First-principles data

Q: What does PBE give for an Al-for-Si substitution ($\mathrm{Al_{Si}}$) in stishovite (SiO$_2$) (1 in 16)?
A: The lattice constant a is 4.243 angstrom, the lattice parameter c is 2.704 angstrom, the avg. dopant–NN distance (6 neighbors) is 1.872 angstrom and the volumetric strain based on volume per atom is 0.854 %.

Task: estimate the r²SCAN result for a Mg-for-Ti substitution ($\mathrm{Mg_{Ti}}$) (site 3 of 3) in Ti$_4$Nb$_3$Al$_9$ in No. 123 (1 in 8).
Answer: lattice constant a 5.638 angstrom, lattice parameter c 8.203 angstrom, avg. dopant–NN distance (12 neighbors) 2.860 angstrom and volumetric strain based on volume per atom 0.722 %

Q: What does PBEsol give for Rh$_2$Ni$_3$Al$_{10}$ in No. 123?
A: The lattice constant a is 4.170 angstrom and the lattice parameter c is 13.45 angstrom.

Task: estimate the r²SCAN result for an Ag-for-Pt substitution ($\mathrm{Ag_{Pt}}$) (site 3 of 3) in Pt$_8$In$_2$As in No. 123 (12.5% Ag).
Answer: lattice constant a 4.059 angstrom, lattice parameter c 11.05 angstrom, avg. dopant–NN distance (12 neighbors) 2.863 angstrom and volumetric strain based on volume per atom 1.007 %

Q: What does PBEsol give for a Nb-for-Ti substitution ($\mathrm{Nb_{Ti}}$) (site 1 of 2) in ordered Hf$_{0.25}$Zr$_{0.25}$Ti$_{0.5}$Se$_2$ in No. 25 (1 in 4)?
A: The lattice constant a is 3.611 angstrom, the b-axis lattice constant is 5.245 angstrom, the lattice parameter c is 15.44 angstrom, the avg. dopant–NN distance (6 neighbors) is 2.605 angstrom and the volumetric strain based on volume per atom is -1.673 %.

Task: estimate the PBEsol result for NbWMoSi$_6$ in No. 42.
Answer: lattice constant a 4.551 angstrom, b-axis lattice constant 7.931 angstrom, lattice parameter c 13.65 angstrom, ρ$_{calc}$ 7.295 g/cm3, average nearest-neighbour interatomic distance 2.614 angstrom and minimum atomic pair distance r$_{min}$ 2.605 angstrom

Q: What does PBE give for TiCu in No. 187?
A: The lattice constant a is 2.713 angstrom, the lattice parameter c is 4.565 angstrom, the ρ$_{calc}$ is 6.357 g/cm3, the average nearest-neighbour interatomic distance is 2.713 angstrom and the minimum atomic pair distance r$_{min}$ is 2.713 angstrom.
In the lab, TiCu (amorphous) shows a density of 6.25 g/cm³.

Task: estimate the PBEsol result for IrCo$_2$NiAl$_4$ in No. 123.
Answer: lattice constant a 2.903 angstrom and lattice parameter c 11.36 angstrom

Task: estimate the PBE result for zincblende GaSb in No. 216.
Answer: lattice constant a 6.211 angstrom, ρ$_{calc}$ 5.309 g/cm3, average nearest-neighbour interatomic distance 2.689 angstrom and minimum atomic pair distance r$_{min}$ 2.689 angstrom
Experiment gives GaSb (F-43m) a = 6.09 Å (cubic, single crystal) and a density of 5.619 g/cm³ (single crystal, 293 K).

Task: estimate the r2SCAN+D3(BJ) result for an I-for-Se substitution ($\mathrm{I_{Se}}$) in SnSSe in No. 11 (1 in 8).
Answer: lattice constant a 6.262 angstrom, b-axis lattice constant 3.758 angstrom, lattice parameter c 6.537 angstrom, avg. dopant–NN distance (3 neighbors) 3.044 angstrom and volumetric strain based on volume per atom 3.734 %

Q: What does PBEsol give for a P-for-S substitution ($\mathrm{P_{S}}$) in ordered PbS$_{0.5}$Se$_{0.5}$ in No. 166 (14.3% P)?
A: The lattice constant a is 4.238 angstrom, the lattice parameter c is 20.65 angstrom, the avg. dopant–NN distance (6 neighbors) is 2.889 angstrom and the volumetric strain based on volume per atom is -0.696 %.

Q: What does PBE give for Nb2AsP in Imm2?
A: The lattice constant a is 3.387 angstrom, the b-axis lattice constant is 3.432 angstrom and the lattice parameter c is 11.60 angstrom.